DFT results

With r2SCAN, we obtain for MoSi2-type Au2Al a net magnetization of 0.00 μB per atom.

Calculations on AgHg2InTe4 (I-42m) (pair: Ag Hg) with a learned potential, in random cells that it relaxed and DFT didn't yield an ordering energy from a machine-learning potential, with cells relaxed by the potential rather than by DFT of 12 meV/atom.

With HSE06, we obtain for Ag2HgSiSeS3 (Cm) a calculated E_g^dir of 1.59 eV.

Calculations on β-Ga2Se3 (Cc) with the study of doping limits (r2SCAN+rVV10, against HSE06's band edges) yield an n-type doping limit (E_CBM − E_F) of 0.08 eV, a p-type pinning level E_pin − E_VBM of -0.08 eV and a minimum of the electron and hole doping limits of -0.08 eV.

With r2SCAN, we obtain for antiperovskite Tb3AlC a rigidity modulus of 65 GPa and an E-modulus of 154 GPa.

Calculations on Li4Ta3NbO12 (10-10) (R3) with r2SCAN+rVV10 (remark: from the mean of two faces 0.4 eV apart) yield a semilocal EA of 4.00 eV and a semilocal IP of 8.17 eV.

Calculations on α-Zn2SiO4 with r2SCANh yield a calculated E_g^dir of 4.48 eV, a density of 4.28 g cm⁻³ and a formation energy ΔE_cp relative to the most competing phases of -39 meV/atom. Experiment gives it a band gap of 5.4 eV (willemite) and a density of 4 g/cm³ (willemite, specific gravity of mineral).

Calculations on Al2SeO6 (P42/mnm) with HSEsol yield a calculated E_g^dir of 3.93 eV, a density of 4.89 g cm⁻³ and a formation energy ΔE_cp relative to the most competing phases of 22 meV/atom.

Calculations on Ti3Ru4Si (01-18) (R-3m) with the study of adsorption in HSE06+D4 (starting from r2SCAN's structures) yield a CO adsorption energy (HSE06+D4) of -2.70 eV.

With r2SCAN, we obtain for DyCu4Al (P-6m2) a density of 8.12 g cm⁻³, a formation energy ΔE_cp relative to the most competing phases of 76 meV/atom and a D(E_F) of 0.57 per eV per atom.

Calculations on AgZn2InS4 (I-42m) with r2SCAN+rVV10 yield an average volume per atom of 21.6 Å^3/atom.

With HSE06, we obtain for Bi3FeO6 (Cmc21) a calculated E_g^dir of 3.44 eV.

Calculations on Sr3In2(PO4)4 (110) (P21/c) with r2SCAN (remark: may be polar) yield a surface formation energy of 0.93 J/m2.

Calculations on the (100) surface of ZrTaNi6 (Pmma) (no spin) with r2SCAN yield a surface formation energy of 2.23 J/m2.

Calculations on ScVB4 (10-13) (P6/mmm) with r2SCAN yield a surface formation energy of 3.06 J/m2.

Calculations on HeCa3Al2O6 (I4/mmm) with r2SCAN yield a net magnetization of 0.00 μB per atom.

With r2SCAN+rVV10, for its lowest face, we obtain for trechmannite (AgAsS2) a surface energy γ of 0.33 J/m2 and an ionization potential of the surface of 5.28 eV.

Calculations on Bi3InS6 (P21/m) with r2SCAN+rVV10 yield a formation energy of -0.48 eV per atom.

Calculations on Lu2Fe3Al (10-17) (R-3m) with r2SCAN yield a surface formation energy of 1.79 J/m2.

With HSE06, we obtain for AgZnInSe3 (Cm) a calculated E_g^dir of 0.95 eV and a calculated band gap with SOC of 0.93 eV.

With r2SCAN+DMFT at 600 K with a fixed double counting, we obtain for Mn5Co3 (Cmmm) (double counting: fixed, kelvin: 600) a proportion of states on the magnetic ions at the poorer edge of the DMFT band gap, defined as 0 if the gap is absent or set by a broad band of 0.00 %.

Calculations on Ni2CuIn (110) (I4/mmm) (without spin polarization) with r2SCAN yield a work function Φ of 4.03 eV.

With r2SCAN+rVV10, we obtain for CdSbAs (11-20) (P3m1) an ionisation energy of 4.31 eV.

Calculations on the (011) surface of Pb3WO6 (P21/c) with r2SCAN+rVV10 yield a semilocal EA of 3.12 eV and a semilocal IP of 5.70 eV.

Calculations on Pt2CuB (Cmcm) with r2SCAN yield a net magnetization of 0.00 μB per atom.

With r2SCAN, we obtain for Sc2Mg2N (P-3m1) an average volume per atom of 18.7 Å^3/atom.

Calculations on B1 ZrN with r2SCAN yield a rigidity modulus of 157 GPa and an E-modulus of 392 GPa. Experiment gives it a shear modulus of 160 GPa and a Young's modulus of 510 GPa (fcc).

Calculations on PrCuS2 (P21/c) with r2SCAN+rVV10, without spin-orbit coupling, over all directions yield an average electron effective mass of 0.48 m₀.

Calculations on Ca2Cu3O5 (001) (Cmmm) with r2SCAN+rVV10 (remark: may be polar) yield a surface formation energy of 1.81 J/m2.

With r2SCAN+rVV10, we obtain for SrHfO3 (100) (Pnma) a surface formation energy of 1.65 J/m2.

With r2SCAN, we obtain for Ca3NiCu2 (Pnma) a formation energy of -0.09 eV per atom.

With r2SCAN, we obtain for PrRh2Pb (Fm-3m) a formation energy of -0.46 eV per atom.